Task: estimate the rev-vdW-DF2 result for a neutral vacancy on the Pd sublattice (V_Pd) in PdCuZn₂ (space group No. 123) (relative to the pure elements, supercell of 32 atoms) (remark: doubtful: it includes the strain energy of another functional's geometry).
Answer: formation enthalpy 1.5 eV

Q: What does vdW-DF-C09 give for a neutral vacancy on the Cu sublattice (V_Cu) in CuGaSiSe₄ (space group No. 82) (relative to the pure elements, supercell of 35 atoms) (remark: doubtful: it includes the strain energy of another functional's geometry)?
A: The formation enthalpy is 0.5 eV.

Q: What does r²SCAN give for a neutral Al-on-P antisite (Al_P) (site 2 of 5) in AlB₆P₅As₂ (space group No. 8) (relative to the pure elements, supercell of 42 atoms)?
A: The formation enthalpy is 1.7 eV.

Q: What does GGA-PBEsol give for a neutral vacancy on the In sublattice (V_In) (site 1 of 2) in In₂GaAl₄As₇ (space group No. 160) (relative to the pure elements, supercell of 42 atoms) (remark: doubtful: it relaxed to a cell whose proportions differ from the given one's by over 8%)?
A: The formation enthalpy is 2.8 eV.

Q: What does r²SCAN give for a neutral Sn-on-As antisite (Sn_As) in ordered Cd₀.₅Zn₀.₅SnAs₂ (space group No. 82) (relative to the pure elements, supercell of 40 atoms)?
A: The formation enthalpy is 1.3 eV.

Q: What does MS1 give for a neutral interstitial Cu atom (Cuᵢ) in Ba₂SrB₂O₆ (space group No. 12) (relative to the pure elements, supercell of 33 atoms) (remark: doubtful: it includes the strain energy of another functional's geometry)?
A: The formation enthalpy is 4.9 eV.

Task: estimate the r²SCAN+rVV10 result for a neutral F interstitial in TlCuSe (space group P4/nmm) (24-atom cell, from the pure elements).
Answer: formation enthalpy -3.2 eV

Q: What does SevenNet-0 (machine-learned potential) give for a neutral Ir-on-Y antisite (Ir_Y) in Y₂Ir₃Ga (space group No. 166) (relative to the pure elements, supercell of 48 atoms)?
A: The formation enthalpy is 1.8 eV.

Q: What does r²SCAN give for neutral interstitial Sn (Snᵢ) in TiSnPt₂S₈ (space group No. 156) (relative to the pure elements, supercell of 36 atoms) (remark: doubtful: it includes the strain energy of another functional's geometry)?
A: The formation enthalpy is 0.8 eV.

Task: estimate the MACE-MPA-0 (machine-learned potential) result for a neutral Ga-on-As antisite (Ga_As) (site 1 of 3) in Ga₇AlN₅As₃ (space group No. 8) (relative to the pure elements, supercell of 32 atoms).
Answer: formation enthalpy 0.8 eV

Task: estimate the r²SCAN result for a neutral vacancy on the O sublattice (V_O) in RbMnO₆I (space group No. 149) (relative to the pure elements, supercell of 27 atoms).
Answer: formation enthalpy 2.2 eV

Q: What does HSE give for neutral interstitial O (Oᵢ) in LuPb₂SbO₆ (space group No. 12) (relative to the pure elements, supercell of 30 atoms) (remark: doubtful: it includes the strain energy of another functional's geometry)?
A: The formation enthalpy is 3.5 eV.

Task: estimate the GGA-PBEsol result for a neutral Ba vacancy in Ba2Ag4SnGe3 (space group P-4m2) (30-atom cell, from the pure elements).
Answer: formation enthalpy 3.8 eV

Task: estimate the SG4 result for a neutral vacancy on the In sublattice (V_In) (next to 1 S and 3 Te) in ordered InGaS₀.₅Te₂.₅ (space group No. 8) (relative to the pure elements, supercell of 30 atoms) (remark: doubtful: it includes the strain energy of another functional's geometry).
Answer: formation enthalpy 1.3 eV

Q: What does r²SCAN+SOC give for a neutral Pt-on-Si antisite (Pt_Si) (site 2 of 3) in La₂ScPt₃Si₄ (space group No. 115) (relative to the pure elements, supercell of 30 atoms) (remark: doubtful: it includes the strain energy of another functional's geometry)?
A: The formation enthalpy is 1.3 eV.

Q: What does GGA-PBEsol give for a neutral vacancy on the Mn sublattice (V_Mn) (site 1 of 2) in RuMn₃S₆ (space group No. 148) (relative to the pure elements, supercell of 30 atoms) (remark: not the ground state)?
A: The formation enthalpy is 2.1 eV.

Task: estimate the rVV10 result for a neutral vacancy on the W sublattice (V_W) (site 2 of 3) in WSe₂ (space group No. 187) (Se-rich limit, 36-atom supercell) (remark: doubtful).
Answer: formation enthalpy 2.7 eV

Q: What does HSE give for a neutral vacancy on the Pd sublattice (V_Pd) in WPd₁₂ (space group No. 204) (W-rich limit, 26-atom supercell) (remark: doubtful: it includes the strain energy of another functional's geometry)?
A: The formation enthalpy is 1.3 eV.

Q: What does GGA-PBEsol give for a neutral Ca-on-Al antisite (Ca_Al) (next to 10 Al) in CaRhAl₁₁ (space group No. 2) (relative to the pure elements, supercell of 26 atoms)?
A: The formation enthalpy is 1.1 eV.

Q: What does HSE give for a neutral O interstitial in GdNiBi (space group F-43m) (24-atom cell, from the pure elements) (remark: doubtful: it includes the strain energy of another functional's geometry)?
A: The formation enthalpy is -1.1 eV.

Task: estimate the GGA-PBEsol result for a neutral Rh vacancy (next to 12 Rh) in Rh3Cu (space group P-6m2) (36-atom cell, Cu-rich).
Answer: formation enthalpy 1.8 eV

Q: What does MACE-MPA-0 (machine-learned potential) give for a neutral Ir-on-Ag antisite (Ir_Ag) (site 2 of 3) in Sc₆IrAg₅ (space group No. 12) (relative to the pure elements, supercell of 36 atoms)?
A: The formation enthalpy is -1.6 eV.

Q: What does BEEF-vdW give for a neutral Ni vacancy (next to 8 Al, 1 Co and 5 Ni) in Ru2CoNi3Al6 (space group P4mm) (48-atom cell, from the pure elements) (remark: doubtful: it includes the strain energy of another functional's geometry)?
A: The formation enthalpy is 1.4 eV.

Q: What does PET-OMat-S (machine-learned potential) give for a neutral W-on-Ti antisite (W_Ti) (6-fold site) in Ti₂W₂C₃ (space group No. 160) (relative to the pure elements, supercell of 28 atoms)?
A: The formation enthalpy is 1.5 eV.